Calculated properties

Within HSE06, an interstitial Li atom adjacent to a S substitutional on O (Li_i–S_O) in α-quartz silica (spin magnetic moments of 0 and 1 μB in charge states +1 and 0, respectively) (remark: a lower electronic state was found; one charge is never the lowest (negative U); the pair isn't bound at some charges; such energies were too low in their lab check) is found to have a Franck-Condon photoionization energy for electron release from charge 0 of 5.67 eV and a classical (Franck-Condon) emission energy for radiative hole capture at charge 0 of 2.16 eV.
Within r2SCAN, interstitial O adjacent to an interstitial H atom (O_i–H_i) in monoclinic hafnium oxide (spin magnetic moments of 1 and 0 μB in charge states 0 and -1, respectively) (remark: one charge is never the lowest (negative U); the host also self-traps holes; such energies were too low in their lab check) is found to have a vertical optical ionization energy, hole to the valence band, initial charge state 0 of 2.52 eV.
Within DD-r2SCAN, a N antisite on the B site (NB) in boron nitride (BN) (F-43m) (spin-polarized, total moment 1 μB at charge state -1 and 0 μB at charge state -2, not the lowest-energy structure but a metastable one at charge state -2) (remark: such values missed their lab check) is found to have a Franck-Condon photoionization energy for electron release from charge -2 of 1.61 eV and a classical (Franck-Condon) emission energy for radiative hole capture at charge -2 of 5.07 eV.
Within DD-r2SCAN, Zn on Hf's site in HfZrO4 (Pc) (net spin 0 μB at charge 0 and 1 μB at charge -1) (remark: a lower electronic state was found; one charge is never the lowest (negative U); the host also self-traps holes; such values missed their lab check) is found to have a vertical optical ionization energy, hole to the valence band, initial charge state 0 of 6.23 eV.